{"formula": "CrAl3O6", "sg": "R3, rhombohedral", "xc": "r²SCAN", "calculated lowest unoccupied minus highest occupied band energy on the Brillouin-zone sampling grid (can exceed the band gap, 0 if smaller than 0.1 eV) [eV]": 3.39}
{"formula": "LiCaFeF6", "sg": "P-31c", "xc": "r²SCAN", "calculated lowest unoccupied minus highest occupied band energy on the Brillouin-zone sampling grid (can exceed the band gap, 0 if smaller than 0.1 eV) [eV]": 2.85}
{"formula": "RbZnFeF6", "sg": "Imma, orthorhombic", "xc": "PBE+U", "calculated lowest unoccupied minus highest occupied band energy on the Brillouin-zone sampling grid (can exceed the band gap, 0 if smaller than 0.1 eV) [eV]": 2.98}
{"formula": "W6Mn6B", "sg": "Fd-3m, cubic", "xc": "PBE", "calculated lowest unoccupied minus highest occupied band energy on the Brillouin-zone sampling grid (can exceed the band gap, 0 if smaller than 0.1 eV) [eV]": 0.00}
{"formula": "Ba2VCrO5", "sg": "Cc", "xc": "PBE+U", "calculated lowest unoccupied minus highest occupied band energy on the Brillouin-zone sampling grid (can exceed the band gap, 0 if smaller than 0.1 eV) [eV]": 1.25}
{"formula": "Ho2CoGe2", "sg": "C2/m, monoclinic", "xc": "PBE", "remark": "4f levels left out", "calculated lowest unoccupied minus highest occupied band energy on the Brillouin-zone sampling grid (can exceed the band gap, 0 if smaller than 0.1 eV) [eV]": 0.00}
{"formula": "Y2CoCrO6", "sg": "P21/c, monoclinic", "xc": "PBE+U", "calculated lowest unoccupied minus highest occupied band energy on the Brillouin-zone sampling grid (can exceed the band gap, 0 if smaller than 0.1 eV) [eV]": 1.08}
{"formula": "Pr3Mn2Sb3O14", "sg": "R-3m", "xc": "PBE+U", "remark": "4f levels left out", "calculated lowest unoccupied minus highest occupied band energy on the Brillouin-zone sampling grid (can exceed the band gap, 0 if smaller than 0.1 eV) [eV]": 1.15}
{"formula": "CoNi6O8", "sg": "I4/mmm, tetragonal", "xc": "PBE+U", "calculated lowest unoccupied minus highest occupied band energy on the Brillouin-zone sampling grid (can exceed the band gap, 0 if smaller than 0.1 eV) [eV]": 0.00}
{"formula": "Na3BiCr2O6", "sg": "C2/m", "xc": "r²SCAN", "calculated lowest unoccupied minus highest occupied band energy on the Brillouin-zone sampling grid (can exceed the band gap, 0 if smaller than 0.1 eV) [eV]": 1.37}
{"formula": "Ti6Co16Ge7", "sg": "Fm-3m, cubic", "xc": "PBE", "calculated lowest unoccupied minus highest occupied band energy on the Brillouin-zone sampling grid (can exceed the band gap, 0 if smaller than 0.1 eV) [eV]": 0.00}
{"formula": "Cd2CrMnO5", "sg": "Ima2, orthorhombic", "xc": "r²SCAN", "calculated lowest unoccupied minus highest occupied band energy on the Brillouin-zone sampling grid (can exceed the band gap, 0 if smaller than 0.1 eV) [eV]": 0.00}
{"formula": "HfNiGe", "sg": "Pnma", "xc": "PBE", "calculated lowest unoccupied minus highest occupied band energy on the Brillouin-zone sampling grid (can exceed the band gap, 0 if smaller than 0.1 eV) [eV]": 0.00}
{"formula": "TlZnCoF6", "sg": "P-31c, trigonal", "xc": "PBE+U", "calculated lowest unoccupied minus highest occupied band energy on the Brillouin-zone sampling grid (can exceed the band gap, 0 if smaller than 0.1 eV) [eV]": 0.00}
{"formula": "CaV2GeO6", "sg": "Cc, monoclinic", "xc": "PBE+U", "calculated lowest unoccupied minus highest occupied band energy on the Brillouin-zone sampling grid (can exceed the band gap, 0 if smaller than 0.1 eV) [eV]": 0.90}
{"formula": "EuPt4B", "sg": "P6/mmm, hexagonal", "xc": "PBE+U", "calculated lowest unoccupied minus highest occupied band energy on the Brillouin-zone sampling grid (can exceed the band gap, 0 if smaller than 0.1 eV) [eV]": 0.00}
{"formula": "ErFeSn", "sg": "P-62m, hexagonal", "xc": "PBE", "remark": "4f levels left out", "calculated lowest unoccupied minus highest occupied band energy on the Brillouin-zone sampling grid (can exceed the band gap, 0 if smaller than 0.1 eV) [eV]": 0.00}
{"formula": "MnZnFe4O8", "sg": "F-43m, cubic", "xc": "r²SCAN", "calculated lowest unoccupied minus highest occupied band energy on the Brillouin-zone sampling grid (can exceed the band gap, 0 if smaller than 0.1 eV) [eV]": 0.56}
{"formula": "SrCuNiF6", "sg": "P-31c, trigonal", "xc": "r²SCAN", "calculated lowest unoccupied minus highest occupied band energy on the Brillouin-zone sampling grid (can exceed the band gap, 0 if smaller than 0.1 eV) [eV]": 0.00}
{"formula": "Li2Co3SbO8", "sg": "R-3m, rhombohedral", "xc": "r²SCAN", "calculated lowest unoccupied minus highest occupied band energy on the Brillouin-zone sampling grid (can exceed the band gap, 0 if smaller than 0.1 eV) [eV]": 1.63}
{"formula": "NaCrS2O8", "sg": "C2/m, monoclinic", "xc": "r²SCAN", "calculated lowest unoccupied minus highest occupied band energy on the Brillouin-zone sampling grid (can exceed the band gap, 0 if smaller than 0.1 eV) [eV]": 2.41}
{"formula": "MgNiV4O8", "sg": "Cc, monoclinic", "xc": "r²SCAN", "calculated lowest unoccupied minus highest occupied band energy on the Brillouin-zone sampling grid (can exceed the band gap, 0 if smaller than 0.1 eV) [eV]": 0.43}
{"formula": "LaYFe2O6", "sg": "Pmc21, orthorhombic", "xc": "r²SCAN", "calculated lowest unoccupied minus highest occupied band energy on the Brillouin-zone sampling grid (can exceed the band gap, 0 if smaller than 0.1 eV) [eV]": 1.78}
{"formula": "Co2Te3O9", "sg": "P63/m, hexagonal", "xc": "PBE+U", "calculated lowest unoccupied minus highest occupied band energy on the Brillouin-zone sampling grid (can exceed the band gap, 0 if smaller than 0.1 eV) [eV]": 1.28}
{"formula": "TbCo7O12", "sg": "Im-3, cubic", "xc": "PBE+U", "remark": "4f levels left out", "calculated lowest unoccupied minus highest occupied band energy on the Brillouin-zone sampling grid (can exceed the band gap, 0 if smaller than 0.1 eV) [eV]": 0.82}
{"formula": "NiCu4Sn", "sg": "P63mc, hexagonal", "xc": "PBE", "calculated lowest unoccupied minus highest occupied band energy on the Brillouin-zone sampling grid (can exceed the band gap, 0 if smaller than 0.1 eV) [eV]": 0.00}
{"formula": "Sr2ScVO6", "sg": "P21/c", "xc": "r²SCAN", "calculated lowest unoccupied minus highest occupied band energy on the Brillouin-zone sampling grid (can exceed the band gap, 0 if smaller than 0.1 eV) [eV]": 1.60}
{"formula": "Ni6AlSn6", "sg": "P6/mmm, hexagonal", "xc": "PBE", "calculated lowest unoccupied minus highest occupied band energy on the Brillouin-zone sampling grid (can exceed the band gap, 0 if smaller than 0.1 eV) [eV]": 0.00}
{"formula": "Nd6Mn4Pt12Pd", "sg": "I4/mmm, tetragonal", "xc": "PBE", "remark": "4f levels left out", "calculated lowest unoccupied minus highest occupied band energy on the Brillouin-zone sampling grid (can exceed the band gap, 0 if smaller than 0.1 eV) [eV]": 0.00}
{"formula": "HfCr2Ni9", "sg": "I4/mmm, tetragonal", "xc": "PBE", "calculated lowest unoccupied minus highest occupied band energy on the Brillouin-zone sampling grid (can exceed the band gap, 0 if smaller than 0.1 eV) [eV]": 0.00}
{"formula": "Gd5Fe4Ni2In11", "sg": "Cmmm, orthorhombic", "xc": "PBE+U", "calculated lowest unoccupied minus highest occupied band energy on the Brillouin-zone sampling grid (can exceed the band gap, 0 if smaller than 0.1 eV) [eV]": 0.00}
{"formula": "Ba3MnVO7", "sg": "I4mm, tetragonal", "xc": "r²SCAN", "calculated lowest unoccupied minus highest occupied band energy on the Brillouin-zone sampling grid (can exceed the band gap, 0 if smaller than 0.1 eV) [eV]": 0.00}